Calculated properties

GGA-PBE predicts that the (110) surface of MoCu2Al (P4/mmm) (7.9 Å film) has a work function of 4.42 eV.
r²SCAN gives the (001) face of tetragonal Zr2AlN3 (I4/mmm) (6.7 Å thick) a work function of 2.79 eV.
GGA-PBEsol gives the (110) face of cubic Ti2MoAl (Fm-3m) (11.1 Å thick) a work function of 4.46 eV.
r²SCAN predicts that the (010) face of orthorhombic TiVO4 (Cmmm) (9.9 Å thick) has a work function of 5.75 eV.
GGA-PBEsol predicts that the (001) surface of B20 MnSi (P213) (6.7 Å film) has a work function of 4.39 eV.
GGA-PBEsol predicts that the (11-20) face of trigonal Si2CGe (P3m1) (8.5 Å thick) has a work function of 4.37 eV.
GGA-PBEsol gives a (001)-oriented slab of W2MoSi6 (thickness ≈ 10 Å, indexed as {100} in the underlying tetragonal cell, Nb substituted for the outermost W) a work function of 4.88 eV.
rev-vdW-DF2 predicts that the (010) face of orthorhombic Ti3CN2 (Cmmm) (19.1 Å thick) has a work function of 3.73 eV.
LDA gives the (001) face of orthorhombic LaCoAl4 (Pmma) (6.9 Å thick) a work function of 3.38 eV.
GGA-PBEsol predicts that the (100) face of tetragonal PtNiGe (I-4m2) (9.7 Å thick) has a work function of 4.96 eV.
LDA gives the (001) face of monoclinic PdSb2 (C2/c) (15.0 Å thick) a work function of 4.77 eV.
GGA-PBEsol predicts that a two-dimensional crystal of rhombohedral CuZnAsBr (R3m) (4L) (remark: doubtful) has a work function of 4.98 eV.
GGA-PBEsol predicts that the (11-20) face of rhombohedral GaAlPSb (R3m) (6.1 Å thick) has a work function of 4.78 eV.
GGA-PBEsol gives the (110) face of tetragonal ZrTiN2 (P4/mmm) (6.7 Å thick) a work function of 2.55 eV.
GGA-PBE gives the (001) face of tetragonal In2Ga (I4/mmm) (12.6 Å thick) a work function of 4.08 eV.
LDA predicts that the (001) face of FeB-type HfSi (7.8 Å thick) has a work function of 4.26 eV.
r²SCAN gives the (110) surface of alpha-MoSi2 (I4/mmm) (6.8 Å film) a work function of 4.17 eV. Experiment gives MoSi2 (I4/mmm) a work function of 4.73 eV.
GGA-PBE predicts that the (0001) face of hcp Cu (12.6 Å thick) has a work function of 4.75 eV. Measurements on Cu (Fm-3m) find a work function of 4.46 eV (polycrystal, contact potential).
r²SCAN gives a (110)-oriented slab of EuO (thickness ≈ 9 Å, Gd substituted for the outermost Eu) (remark: doubtful) a work function of 3.26 eV.
GGA-PBE predicts that the (10-10) face of rhombohedral ScVC2 (R-3m) (5.3 Å thick) has a work function of 3.56 eV.
r²SCAN gives the (100) face of tetragonal PtCu2 (I4/mmm) (6.9 Å thick) a work function of 4.55 eV.
r²SCAN predicts that a two-dimensional crystal of TaMoSe4 has a work function of 5.58 eV.
PBE+D3(BJ) gives a two-dimensional crystal of monoclinic WReSe4 (Cm) (1 layer thick) a work function of 4.24 eV.
PBE+D3 gives Si on the In site (Si_In) in a sheet of InSe (1 out of 18) (remark: doubtful) a work function of 4.05 eV.
r²SCAN gives the (11-20) face of hexagonal LaTiAl4 (P6/mmm) (6.7 Å thick) a work function of 3.94 eV.
LDA predicts that the (0001) surface of TiGe (P63/mmc) (15.2 Å film) has a work function of 4.65 eV.
GGA-PBE predicts that the (001) face of alpha-SrSi2 (6.5 Å thick) has a work function of 3.00 eV.
GGA-PBE gives the (0001) face of corundum-type Ti2O3 (R-3c) (7.0 Å thick) a work function of 3.16 eV. As measured, Ti2O3 (R-3c) has a work function of 3.9 eV (single crystal, (10-12) face, UHV cleaved).
RPBE gives a (110) film of SiO2 (about 9 Å thick, with S for the outermost O) a work function of 3.87 eV.
PBE+D3(BJ) predicts that a sheet of VPtSSe3 (Pm) (2 layers) has a work function of 4.66 eV.
GGA-PBE gives the (001) face of orthorhombic WPt (Pmma) (10.0 Å thick) a work function of 5.14 eV.
GGA-PBEsol predicts that the (110) surface of Ti2ZrCN2 (I4mm) (8.7 Å film) has a work function of 2.94 eV.